Calculated properties

- Na3Zn2AuO6 (C2/m): r2SCAN distance between the nearest gold and oxygen atoms 2.02 Å, distance between the nearest zinc and oxygen atoms 2.13 Å, distance between the nearest sodium and oxygen atoms 2.34 Å
- SrFeF5 (Immm, #71): r2SCAN+U distance between the nearest iron and fluorine atoms 1.89 Å, distance between the nearest strontium and fluorine atoms 2.37 Å
- AgAu4Ge (Amm2): r2SCAN distance between the nearest gold and germanium atoms 2.87 Å, smallest silver–silver separation d_min 2.89 Å, smallest gold–gold separation d_min 2.89 Å
- Rb2HoGaI6 (R-3, #148): r2SCAN+rVV10 distance between the nearest holmium and iodine atoms 3.00 Å, distance between the nearest gallium and iodine atoms 3.19 Å, distance between the nearest rubidium and iodine atoms 3.64 Å
- La2Mg6Si3 (P-62m, #189): r2SCAN distance between the nearest magnesium and silicon atoms 2.63 Å, distance between the nearest lanthanum and silicon atoms 3.35 Å
- SnSb4Te7 (P2_1/m, #11): r2SCAN+rVV10 distance between the nearest antimony and tellurium atoms 2.82 Å, distance between the nearest tin and tellurium atoms 2.94 Å
- CsPb2NiCl8 (P-1): r2SCAN+U+rVV10 distance between the nearest nickel and chlorine atoms 2.32 Å, distance between the nearest lead and chlorine atoms 2.78 Å, distance between the nearest cesium and chlorine atoms 3.51 Å
- Ba2NiIr3O12 (C2/m, #12): r2SCAN+U distance between the nearest nickel and oxygen atoms 1.85 Å, distance between the nearest iridium and oxygen atoms 1.87 Å, distance between the nearest barium and oxygen atoms 2.80 Å
- Fr2Rb5O2Br3 (I4/mmm, #139): r2SCAN+rVV10 distance between the nearest rubidium and oxygen atoms 2.73 Å, distance between the nearest francium and oxygen atoms 2.76 Å, distance between the nearest rubidium and bromine atoms 3.56 Å
- Sc2InSe (P63/mmc): r2SCAN distance between the nearest scandium and selenium atoms 2.67 Å, distance between the nearest scandium and indium atoms 3.06 Å
- Ca2Ga3Si (Pmm2, #25): r2SCAN distance between the nearest gallium and silicon atoms 2.39 Å, smallest gallium–gallium separation d_min 2.40 Å, distance between the nearest calcium and gallium atoms 3.26 Å, distance between the nearest calcium and silicon atoms 3.26 Å
- K2S3 (Cmc2_1, #36): r2SCAN+rVV10 smallest sulfur–sulfur separation d_min 2.09 Å, distance between the nearest potassium and sulfur atoms 3.08 Å
- GdFe3(BO3)4 (P3_121, #152): r2SCAN+U distance between the nearest boron and oxygen atoms 1.36 Å, distance between the nearest iron and oxygen atoms 1.97 Å, distance between the nearest gadolinium and oxygen atoms 2.35 Å
- K2MgCr2O8·2H2O (P-1, #2): r2SCAN distance between the nearest oxygen and hydrogen atoms 0.98 Å, distance between the nearest chromium and oxygen atoms 1.60 Å, distance between the nearest magnesium and oxygen atoms 2.05 Å, distance between the nearest potassium and oxygen atoms 2.72 Å
- Pt2Ag8Au (C2/m, #12): r2SCAN smallest platinum–platinum separation d_min 2.81 Å, distance between the nearest platinum and silver atoms 2.82 Å, smallest silver–silver separation d_min 2.84 Å, distance between the nearest silver and gold atoms 2.88 Å
- Cu3O2F2 (P2_1/c, #14): r2SCAN distance between the nearest copper and oxygen atoms 1.89 Å, distance between the nearest copper and fluorine atoms 1.96 Å
- Sr2GeS4 (Ama2, #40): r2SCAN+rVV10 distance between the nearest germanium and sulfur atoms 2.22 Å, distance between the nearest strontium and sulfur atoms 2.84 Å
- Au2Zn7 (P-3m1, #164): r2SCAN smallest zinc–zinc separation d_min 2.63 Å, distance between the nearest gold and zinc atoms 2.67 Å
- NdRu2Si2 (I4/mmm, #139): r2SCAN distance between the nearest ruthenium and silicon atoms 2.37 Å, distance between the nearest neodymium and ruthenium atoms 3.23 Å
- Ni5Ti(PO4)6 (R3, #146): r2SCAN+U distance between the nearest phosphorus and oxygen atoms 1.51 Å, distance between the nearest titanium and oxygen atoms 1.86 Å, distance between the nearest nickel and oxygen atoms 1.94 Å
- Hf3Zn2Al (P4/mmm, #123): r2SCAN distance between the nearest hafnium and zinc atoms 2.86 Å, distance between the nearest hafnium and aluminum atoms 2.94 Å
- MnH2Cl2 (C2/m, #12): r2SCAN+U+rVV10 smallest hydrogen–hydrogen separation d_min 0.74 Å, distance between the nearest manganese and chlorine atoms 2.54 Å
- Hf3PtCu2 (P-3m1, #164): r2SCAN distance between the nearest hafnium and copper atoms 2.67 Å, distance between the nearest hafnium and platinum atoms 2.81 Å
- CsLiAg2Cl4 (I-42m, #121): r2SCAN+rVV10 distance between the nearest lithium and chlorine atoms 2.34 Å, distance between the nearest silver and chlorine atoms 2.63 Å, distance between the nearest cesium and chlorine atoms 3.32 Å
- CaRh6Ge3Si (P-6m2, #187): r2SCAN distance between the nearest rhodium and silicon atoms 2.44 Å, distance between the nearest rhodium and germanium atoms 2.47 Å, distance between the nearest calcium and germanium atoms 3.08 Å
- Ti2Pd8P (Immm, #71): r2SCAN distance between the nearest palladium and phosphorus atoms 2.26 Å, smallest palladium–palladium separation d_min 2.68 Å, distance between the nearest titanium and palladium atoms 2.72 Å
- Cs2Ni3F8 (C2/m, #12): r2SCAN+U distance between the nearest nickel and fluorine atoms 1.99 Å, distance between the nearest cesium and fluorine atoms 2.80 Å
- Cs2RbAlAs2 (Ibam, #72): r2SCAN+rVV10 distance between the nearest aluminum and arsenic atoms 2.55 Å, smallest rubidium–rubidium separation d_min 3.39 Å, distance between the nearest cesium and arsenic atoms 3.52 Å
- CaPdAl3 (I4mm): r2SCAN distance between the nearest palladium and aluminum atoms 2.48 Å, distance between the nearest calcium and aluminum atoms 3.19 Å
- Y3RhIr2In2Ge (Amm2, #38): r2SCAN distance between the nearest rhodium and germanium atoms 2.53 Å, distance between the nearest iridium and germanium atoms 2.74 Å, distance between the nearest rhodium and indium atoms 2.79 Å, distance between the nearest yttrium and rhodium atoms 2.88 Å, distance between the nearest yttrium and iridium atoms 2.89 Å
- La2CoCuGa (P2_1/m, #11): r2SCAN smallest cobalt–cobalt separation d_min 2.36 Å, distance between the nearest copper and gallium atoms 2.47 Å, distance between the nearest lanthanum and cobalt atoms 2.84 Å
- PmBiO2Br2 (P4mm, #99): r2SCAN+rVV10 distance between the nearest bismuth and oxygen atoms 2.31 Å, distance between the nearest promethium and oxygen atoms 2.33 Å, distance between the nearest promethium and bromine atoms 3.15 Å, distance between the nearest bismuth and bromine atoms 3.24 Å